Calculated properties

AgLi$_2$CuS$_2$ in P$\bar{6}$m2, using the NaLi$_2$CuS$_2$ cell parameters by PBE (remark: doubtful: the gap is so narrow that the bands may be crossed or inverted) => calculated smallest direct gap 0.129 eV
Hf$_3$Zr$_3$WN$_7$ in I4mm by PBE => density ρ 11.11 g cm⁻³, mean nearest-neighbour distance 2.239 angstrom, unit cell dimension a 3.203 angstrom, lattice constant c 31.79 angstrom, average of the 6 shortest interatomic distances from the W site 2.261 angstrom
Mo$_2$Ti$_2$CN$_3$ in R3m by PBEsol => volume 9.7 Å³ per atom
GeSSe in P3m1 by LDA => volume 20.5 Å³ per atom
Ag$_2$CuPb in Pmn2$_1$ by PBE+D3 (remark: doubtful: it includes the strain energy of another functional's geometry) => E$_{form}$ 0.07 eV/atom
CuTlO$_2$ in P6$_3$/mmc, at 12 GPa by PBE+D4+U => calculated band-gap energy 0.00 eV
Ti3Ta3C4N2 in P4mm by PET-OMat-S (machine-learned potential) => bulk modulus B$_0$ 284 GPa
SiO2 in P6222 by non-SCC DFTB (tight binding) => ΔE (vs. P43212 phase) 0.11 meV per atom
YScAlN$_3$ in C2/m by SCAN => CBM effective mass 0.34 m_e
BiS in Fm$\bar{3}$m by MS2 => near-Fermi-level density of states (DOS, window half-width ≈ 0.2 eV) 0.740 states/eV per atom, average Fermi velocity 8.141 10⁵ m/s
As$_3$N$_5$ in Imm2, +1.2% (100) biaxial strain by SevenNet-0 (machine-learned potential) => volume 12.3 Å³ per atom
Hf$_4$Zr$_3$C$_3$N$_4$ in I4mm by LDA (remark: doubtful: it includes the strain energy of another functional's geometry) => E$_{form}$ -1.70 eV/atom